First-principles data

Hg2(H4TeO6)(H6TeO6)·2H2O (P-1) was studied in r2SCAN+rVV10, where its bulk modulus B equals 22 GPa.
Within r2SCAN+rVV10, Y5Al2Sb2 (Cmce) is found to have a nearest-neighbour Al–Al distance of 2.72 Å, a closest Y–Al contact distance of 3.11 Å and a closest Y–Sb contact distance of 3.15 Å.
copper germanium sulfide (Cmc2_1) was studied in r2SCAN with spin–orbit coupling, where its valence-band ΔSO equals 0.051 eV, its VB spin splitting equals 18 meV, its linear-in-k valence-band spin-splitting parameter equals 0.38 eV Å, its conduction-band spin splitting equals 0.00 meV and its CB spin-splitting coefficient α equals 0.07 eV Å.
Rb2SrNpO4 (P2/m) was studied in r²SCAN, where its volume per atom equals 18.7 Å3/atom.
Within r²SCAN, CoInTiSe3 (P2_1/m) is found to have a main component Vzz of the EFG tensor at Co of 2.61 ×10²¹ V/m², an EFG asymmetry parameter η at the Co site of 0.11, a magnitude of CQ(Co) of 26.5 MHz, a highest nuclear quadrupole resonance frequency of cobalt of 5.67 MHz, a main component Vzz of the EFG tensor at In of 6.15 ×10²¹ V/m² and an EFG asymmetry parameter η at the In site of 0.80.
Li4BiMnO6 (C2) was studied in r2SCAN+U, where its magnitude of CQ(Mn) equals 50.8 MHz and its highest nuclear quadrupole resonance frequency of manganese equals 15.2 MHz.
SrMo4O12 (Im-3m) was studied in r2SCAN+U, where its reflectivity at 450 nm equals 24 %, its reflectivity at 550 nm equals 11 %, its reflectivity at 633 nm equals 3 % and its reflectivity at 650 nm equals 1 %.
Within r²SCAN, Sc6MnGa2 (P-62m) is found to have a ρλ figure of merit along the worst transport axis of 95.6 ×10⁻¹⁶ Ω m² and a spin polarisation of the current of 6 %.
AcMgIO6 (P312) was studied in r²SCAN, where its average volume of magnesium atoms by Bader partitioning equals 4.6 Å³, its average volume of actinium atoms by Bader partitioning equals 22.8 Å³, its average volume of iodine atoms by Bader partitioning equals 8.3 Å³ and its average volume of oxygen atoms by Bader partitioning equals 15.3 Å³.
NiSnF4 (P-1) was studied in HSE, where its theoretical bandgap energy equals 4.29 eV.
C14H9Cu2N5S2 (P21) was studied in r2SCAN+rVV10, where its ratio of bulk to shear moduli (K/G) equals 2.56, its vl equals 4.08 km s⁻¹, its shear-wave speed cs equals 2.06 km s⁻¹, its Debye sound velocity vD equals 2.31 km s⁻¹, its Debye temp. equals 312 K and its minimum lattice contribution to the thermal conductivity equals 0.94 W/mK.
Within r2SCAN+rVV10, Na2CaPbCl6 (R3) is found to have a main component Vzz of the EFG tensor at Ca of 0.29 ×10²¹ V/m², an EFG asymmetry parameter η at the Ca site of 0.00, a magnitude of CQ(Ca) of 0.287 MHz, a highest nuclear quadrupole resonance frequency of calcium of 0.061 MHz, a main component Vzz of the EFG tensor at Pb of 3.59 ×10²¹ V/m² and an EFG asymmetry parameter η at the Pb site of 0.00.
V3InC (Cmcm) was studied in r²SCAN, where its average Bader charge of V equals 0.96 e, its average Bader charge of In equals -0.90 e and its average Bader charge of C equals -1.97 e.
Within r2SCAN+rVV10, LaAuTe (P4/nmm) is found to have a closest La–Au contact distance of 3.15 Å and a closest La–Te contact distance of 3.27 Å.
CsTl2BS3 (P21/m) was studied in r2SCAN with spin–orbit coupling, where its VB spin splitting equals 0.00 meV, its linear-in-k valence-band spin-splitting parameter equals 0.00 eV Å, its conduction-band spin splitting equals 0.00 meV and its CB spin-splitting coefficient α equals 0.00 eV Å.
CuGa4Al (I4/mcm) was studied in r²SCAN, where its absorption cross section per particle volume (C_abs/V) for a small sphere immersed in water, 400 to 700 nm equals 4.7 μm²/μm³ and its absorption cross section per particle volume (C_abs/V) for a small sphere immersed in water, 700 to 1350 nm equals 1.7 μm²/μm³.